Simulation summary

At the HSE06@PBE level, the (010) face of AlBN₂ [Cm, monoclinic] (4.1 Å thick film) shows a calculated bandgap of 2.59 eV.